Simulation summary

Formula; Space group; Case; Functional; Remark; Result; observed
cubic perovskite BaMoO3; Pm-3m; -3% uniaxial strain along [111]; SG4; without LO-TO splitting; top zone-centre optical mode 582 cm^-1; -
ordered Hf0.5Zr0.5B2; Pmmm; -; mBEEF; -; V/N 9.9 Å3/atom; -
Au4Al3; I4/mmm; -; r2SCAN meta-GGA; -; lowest ω_opt(Γ) (< 0 if imaginary) 38.47 cm^-1; -
LiAlF4; Cmmm; -; r2SCAN meta-GGA; -; V/N 9.6 Å3/atom; -
Li2HgGeS2Se2; C2; -; HSE06 hybrid DFT; -; calculated direct gap E_g,dir 2.301 eV; -
TiAgZn; P-6m2; -; SevenNet-0 (machine-learned potential); -; K_0 105 GPa; -
CdPSeS2; C2/m; -; PET-OMat-S+D3(BJ) (machine-learned potential); -; V/N 23.1 Å3/atom; -
Ti2Cr; Cmcm; (001)-plane biaxial strain: -0.5%; DFT (PBEsol); -; lowest ω_opt(Γ) (< 0 if imaginary) 114.0 cm^-1; -
Sn3Ge3S3TeSe2; Cm; -; r2SCAN meta-GGA; -; "average distance d_avg from Te to the 3 nearest atoms 2.852 Å; average distance d_avg from Se to the 3 nearest atoms 2.630 Å"; -
CsPbGaCl6; P312; -; r2SCAN meta-GGA; -; electron effective mass m* 1.35 m₀; -
RuB; Immm; -; WC; -; "density of states N(E) averaged over approximately E_F ± 0.2 eV 0.307 states/eV per atom; mean carrier speed at the Fermi energy 6.239 10⁵ m/s"; -
Sr4CoCuAg2N2; I4/mmm; -; BEEF-vdW; -; V/N 22.5 Å3/atom; -
CaH2CdO2Cl2; P3m1; -; DD-RSH-CAM; -; calculated direct gap E_g,dir 6.744 eV; -
Al3NPAs; Imm2; at 5 GPa; r2SCAN meta-GGA; -; "lattice parameter a 3.636 Å; lattice parameter b 3.639 Å; c lattice constant 14.82 Å; mass density 3.401 g/cc; mean nearest-neighbour (NN) spacing 2.151 Å; smallest first-neighbour distance of arsenic 2.349 Å"; -
Pb2ZnSSe2; Imm2; -; MACE-MPA-0 (machine-learned potential); -; V/N 25.3 Å3/atom; -
Zr4V2CN5; P3m1; -; DFT (PBEsol); -; "c33 563.8 GPa; c44 98.60 GPa; ν_H 0.282; longitudinal acoustic velocity (polycrystalline average) 7.971 km/s; transverse elastic wave velocity in the polycrystal 4.390 km/s; Debye temperature Θ_D from the average sound velocity 659.2 K"; -
Y2NiZn; P4/mmm; -; LDA (VWN)+SOC; doubtful; mean carrier speed at the Fermi energy 4.167 10⁵ m/s; -
AgCuAl2; R3m; -; r2SCAN meta-GGA; -; V/N 14.9 Å3/atom; -
HfVC; Pmn2_1; -; r²SCAN+SOC; -; V/N 13.4 Å3/atom; -
zinc-blende BeSe; -; (111)-plane biaxial strain: +2.4%; CAM-B3LYP; -; "calculated direct gap E_g,dir 7.960 eV; strain energy 9.894 meV atom⁻¹; mean in-plane stress (negative in compression) 4.373 GPa"; unstrained BeSe (zincblende, F-43m): smallest direct gap = 5.5 eV (direct gap at zone centre)
MgSbS2I; C2/m; -; r2SCAN meta-GGA; -; V/N 25.9 Å3/atom; -
ordered In0.2Ga0.8P; R3m; -; r²SCAN+SOC; -; electron effective mass m* 0.21 m₀; -
PdIn; P6_3/mmc; -; TM; doubtful; mean carrier speed at the Fermi energy 8.705 10⁵ m/s; -
TiGeTe4; P2_12_12; -; r2SCAN meta-GGA; doubtful: the cell and its end members may not have kept one structure; GeTe2–TiTe2 mixing energy (Pbcn endmembers as reference) 24.98 meV atom⁻¹; -